Simulation summary

Ge(GeH3)(SiH3)(OH)-GeH3 + H2O2 reaction in water (Ge-Ge bond oxidation, SiGe cluster model), stepwise oxidative pathway, 1 M etchant, 3 added explicit waters / ωB97M-V/SMD//B3LYP-D4 (remark: this method missed its lab check; ωB97M-V's barriers for Ge and SiGe are far above those from measured etch rates) / gas-phase electronic part of the Gibbs energy barrier at 25 °C 38.3 kJ/mol / continuum solvation part of the Gibbs energy barrier at 25 °C 55.6 kJ/mol / zero-point part of the Gibbs energy barrier at 25 °C -0.8 kJ/mol / thermal enthalpy part of the Gibbs energy barrier at 25 °C -3.3 kJ/mol / entropic (-TΔS) part of the Gibbs energy barrier at 25 °C 62.7 kJ/mol
the aqueous cleavage of the Si-N bond of Si(OH)3-N(SiH3)2 (a cluster model of silicon nitride) by H3PO4, 3 further explicit waters, etchant at 1 mol/L, associative path / ωB97M-V/SMD//B3LYP-D4 (remark: this method missed its lab check; ωB97M-V's Si-N barriers are far below those from measured etch rates) / gas-phase electronic part of the Gibbs energy barrier at 25 °C -119.6 kJ/mol / continuum solvation part of the Gibbs energy barrier at 25 °C 106.1 kJ/mol / zero-point part of the Gibbs energy barrier at 25 °C 20.2 kJ/mol / thermal enthalpy part of the Gibbs energy barrier at 25 °C -7.4 kJ/mol / entropic (-TΔS) part of the Gibbs energy barrier at 25 °C 72.8 kJ/mol
the aqueous cleavage of the Si-Ge bond of Si(GeH3)3-GeH3 (a cluster model of SiGe) by HF2⁻, 3 further explicit waters, etchant at 1 mol/L, associative path / ωB97M-V/SMD//B3LYP-D4 (remark: this method missed its lab check; ωB97M-V's barriers for Ge and SiGe are far above those from measured etch rates) / gas-phase electronic part of the Gibbs energy barrier at 25 °C -19.3 kJ/mol / continuum solvation part of the Gibbs energy barrier at 25 °C 63.3 kJ/mol / zero-point part of the Gibbs energy barrier at 25 °C 1.1 kJ/mol / thermal enthalpy part of the Gibbs energy barrier at 25 °C 2.0 kJ/mol / entropic (-TΔS) part of the Gibbs energy barrier at 25 °C 51.5 kJ/mol
aqueous oxidation of the Si-Si bond of Si(SiH3)(OH)2-SiH3 (a cluster model of silicon) by H2O2 with F⁻, nonconcerted oxidation, 3 additional explicit H₂O, 1 M preformed etchant complex / ωB97M-V/SMD//B3LYP-D4 (remark: this method missed its lab check) / gas-phase electronic part of the Gibbs energy barrier at 25 °C -67.0 kJ/mol / continuum solvation part of the Gibbs energy barrier at 25 °C 79.5 kJ/mol / zero-point part of the Gibbs energy barrier at 25 °C -5.4 kJ/mol / thermal enthalpy part of the Gibbs energy barrier at 25 °C 0.7 kJ/mol / entropic (-TΔS) part of the Gibbs energy barrier at 25 °C 50.9 kJ/mol
the aqueous cleavage of the Ge-Si bond of GeH3-SiH3 (a cluster model of SiGe) by water, 3 further explicit waters, in pure water, direct path with no adduct / ωB97M-V/SMD//B3LYP-D4 (remark: this method missed its lab check; ωB97M-V's barriers for Ge and SiGe are far above those from measured etch rates) / gas-phase electronic part of the Gibbs energy barrier at 25 °C 250.7 kJ/mol / continuum solvation part of the Gibbs energy barrier at 25 °C -87.5 kJ/mol / zero-point part of the Gibbs energy barrier at 25 °C -3.6 kJ/mol / thermal enthalpy part of the Gibbs energy barrier at 25 °C 1.5 kJ/mol / entropic (-TΔS) part of the Gibbs energy barrier at 25 °C 34.6 kJ/mol
aqueous cleavage of the Si-Ge bond of Si(OSiH3)3-GeH3 (a cluster model of SiGe under its native oxide) by water, model with 3 extra explicit waters, reacting associatively in pure water / ωB97M-V/SMD//B3LYP-D4 (remark: this method missed its lab check; ωB97M-V's barriers for Ge and SiGe are far above those from measured etch rates) / gas-phase electronic part of the Gibbs energy barrier at 25 °C 103.5 kJ/mol / continuum solvation part of the Gibbs energy barrier at 25 °C -63.8 kJ/mol / zero-point part of the Gibbs energy barrier at 25 °C 2.4 kJ/mol / thermal enthalpy part of the Gibbs energy barrier at 25 °C -1.1 kJ/mol / entropic (-TΔS) part of the Gibbs energy barrier at 25 °C 51.3 kJ/mol
hydrolytic Si–O bond scission by H3O⁺ in aqueous acid for silicon oxynitride modeled as the Si(NHSiH3)(OSiH3)(OH)-OSiH3 cluster, 3 additional explicit water molecules, 1 M etchant, associative mechanism / ωB97M-V/SMD//B3LYP-D4 (remark: this method missed its lab check) / gas-phase electronic part of the Gibbs energy barrier at 25 °C -76.3 kJ/mol / continuum solvation part of the Gibbs energy barrier at 25 °C 57.3 kJ/mol / zero-point part of the Gibbs energy barrier at 25 °C 15.1 kJ/mol / thermal enthalpy part of the Gibbs energy barrier at 25 °C -3.9 kJ/mol / entropic (-TΔS) part of the Gibbs energy barrier at 25 °C 63.0 kJ/mol
aqueous cleavage of the Si-O bond of Si(OH)-O at a corner of the cage Si4O6, whose other corners bear H (a cluster model of SiO2) by F⁻, 3 additional explicit water molecules, 1 M etchant, associative mechanism / ωB97M-V/SMD//B3LYP-D4 (remark: this method missed its lab check) / gas-phase electronic part of the Gibbs energy barrier at 25 °C -117.5 kJ/mol / continuum solvation part of the Gibbs energy barrier at 25 °C 75.8 kJ/mol / zero-point part of the Gibbs energy barrier at 25 °C 12.2 kJ/mol / thermal enthalpy part of the Gibbs energy barrier at 25 °C -3.0 kJ/mol / entropic (-TΔS) part of the Gibbs energy barrier at 25 °C 63.8 kJ/mol
aqueous cleavage of the Si-O bond of Si(CH(CH3)2)(OH)2-OSiH3 (a cluster model of a low-k film or a silane's monolayer) by water (helped by H3PO4), 3 additional explicit water molecules, 1 M etchant, associative mechanism / ωB97M-V/SMD//B3LYP-D4 (remark: this method missed its lab check) / gas-phase electronic part of the Gibbs energy barrier at 25 °C 34.8 kJ/mol / continuum solvation part of the Gibbs energy barrier at 25 °C -8.2 kJ/mol / zero-point part of the Gibbs energy barrier at 25 °C 9.7 kJ/mol / thermal enthalpy part of the Gibbs energy barrier at 25 °C -6.0 kJ/mol / entropic (-TΔS) part of the Gibbs energy barrier at 25 °C 70.0 kJ/mol
Si-N bond scission by aqueous HF in Si(NH2)2(OH)-NH2 (a model cluster for Si3N4), 3 additional explicit water molecules, 1 M etchant, associative mechanism / ωB97M-V/SMD//B3LYP-D4 (remark: this method missed its lab check; ωB97M-V's Si-N barriers are far below those from measured etch rates) / gas-phase electronic part of the Gibbs energy barrier at 25 °C 30.9 kJ/mol / continuum solvation part of the Gibbs energy barrier at 25 °C -7.6 kJ/mol / zero-point part of the Gibbs energy barrier at 25 °C -0.1 kJ/mol / thermal enthalpy part of the Gibbs energy barrier at 25 °C 0.3 kJ/mol / entropic (-TΔS) part of the Gibbs energy barrier at 25 °C -3.7 kJ/mol
aqueous cleavage of the Si-Si bond of SiH2(OH)-SiH2PH2 (a cluster model of phosphorus-doped silicon) by HF2⁻, 3 additional explicit water molecules, 1 M etchant, associative mechanism / ωB97M-V/SMD//B3LYP-D4 (remark: this method missed its lab check) / gas-phase electronic part of the Gibbs energy barrier at 25 °C -91.1 kJ/mol / continuum solvation part of the Gibbs energy barrier at 25 °C 96.2 kJ/mol / zero-point part of the Gibbs energy barrier at 25 °C 7.7 kJ/mol / thermal enthalpy part of the Gibbs energy barrier at 25 °C -1.8 kJ/mol / entropic (-TΔS) part of the Gibbs energy barrier at 25 °C 55.7 kJ/mol
cleavage of the Si–Si bond in the Si cluster model SiH(OH)2-SiH3 by aqueous OH⁻, 3 additional explicit water molecules, 1 M etchant, associative mechanism / ωB97M-V/SMD//B3LYP-D4 (remark: this method missed its lab check) / gas-phase electronic part of the Gibbs energy barrier at 25 °C 31.0 kJ/mol / continuum solvation part of the Gibbs energy barrier at 25 °C 8.4 kJ/mol / zero-point part of the Gibbs energy barrier at 25 °C -2.8 kJ/mol / thermal enthalpy part of the Gibbs energy barrier at 25 °C -1.5 kJ/mol / entropic (-TΔS) part of the Gibbs energy barrier at 25 °C 3.2 kJ/mol
oxidation of the Ge–H bond in the SiGe cluster model Ge(GeH3)2(SiH3)–H by HO2⁻ in water, etchant conc. 1 M, single-step oxidation, 3 added explicit H₂O / ωB97M-V/SMD//B3LYP-D4 (remark: this method missed its lab check; B3LYP-D4 and ωB97M-V disagree, so the saddle may be misplaced; probably too high, as this functional overestimates saddles with a long O-O bond; ωB97M-V's barriers for Ge and SiGe are far above those from measured etch rates) / gas-phase electronic part of the Gibbs energy barrier at 25 °C 43.4 kJ/mol / continuum solvation part of the Gibbs energy barrier at 25 °C 39.6 kJ/mol / zero-point part of the Gibbs energy barrier at 25 °C -5.3 kJ/mol / thermal enthalpy part of the Gibbs energy barrier at 25 °C 3.8 kJ/mol / entropic (-TΔS) part of the Gibbs energy barrier at 25 °C 44.7 kJ/mol
oxidative attack of HO2⁻ on the Ge–H bond of the germanium model cluster GeH(GeH3)(OH)-H in water, stepwise oxidative pathway, 1 M etchant, 3 added explicit waters / ωB97M-V/SMD//B3LYP-D4 (remark: this method missed its lab check; probably too high, as this functional overestimates saddles with a long O-O bond; ωB97M-V's barriers for Ge and SiGe are far above those from measured etch rates) / gas-phase electronic part of the Gibbs energy barrier at 25 °C -5.1 kJ/mol / continuum solvation part of the Gibbs energy barrier at 25 °C 68.3 kJ/mol / zero-point part of the Gibbs energy barrier at 25 °C -0.2 kJ/mol / thermal enthalpy part of the Gibbs energy barrier at 25 °C 2.5 kJ/mol / entropic (-TΔS) part of the Gibbs energy barrier at 25 °C 46.7 kJ/mol
the aqueous cleavage of the Si-N bond of SiF3-NHSiH3 (a cluster model of silicon nitride) by two HF, 3 further explicit waters, etchant at 1 mol/L, its parts already together, associative path / ωB97M-V/SMD//B3LYP-D4 (remark: this method missed its lab check; rough, as its top isn't a saddle; ωB97M-V's Si-N barriers are far below those from measured etch rates) / gas-phase electronic part of the Gibbs energy barrier at 25 °C 100.2 kJ/mol / continuum solvation part of the Gibbs energy barrier at 25 °C -37.6 kJ/mol / zero-point part of the Gibbs energy barrier at 25 °C -14.5 kJ/mol / thermal enthalpy part of the Gibbs energy barrier at 25 °C 3.8 kJ/mol / entropic (-TΔS) part of the Gibbs energy barrier at 25 °C -9.2 kJ/mol
Si–Si bond cleavage in the silicon cluster model Si(OH)3-SiH3 by HF with HCl in aqueous solution, 3 more waters included explicitly, 1 mol dm⁻³ etchant with its components already associated, proceeds associatively / ωB97M-V/SMD//B3LYP-D4 (remark: this method missed its lab check) / gas-phase electronic part of the Gibbs energy barrier at 25 °C 46.6 kJ/mol / continuum solvation part of the Gibbs energy barrier at 25 °C -28.6 kJ/mol / zero-point part of the Gibbs energy barrier at 25 °C 17.6 kJ/mol / thermal enthalpy part of the Gibbs energy barrier at 25 °C -0.9 kJ/mol / entropic (-TΔS) part of the Gibbs energy barrier at 25 °C 54.8 kJ/mol